monoclinic HfO2 (P21/c), Al on Hf's site next to F on O's site
functional: PBE0
Eb (isolated defects minus complex) for Al_Hf (q = 0) + F_O (q = +1) → (Al_Hf-F_O) (q = +1): 0.21 eV
Eb (isolated defects minus complex) for Al_Hf (q = -1) + F_O (q = +1) → (Al_Hf-F_O) (q = 0): 0.68 eV